Simulation summary

α-quartz SiO2(10-10) with 7.6 vicinal silanols per nm², band of the symmetric Si-C stretch of CH3 bonded to Si (mixed with the symmetric Si-O stretch of O bonded to two Si; one mode per cell) at the reacting site after the step O-H* + SiMe3(NMe2) → O-SiMe3* + HNMe2, 1.3 nm² cell / rev-vdW-DF2 (remark: such values missed their lab check in r2SCAN+rVV10; the product may have lower forms; less sure, as it couples to atoms that were held) / ν̃_harm 575 cm-1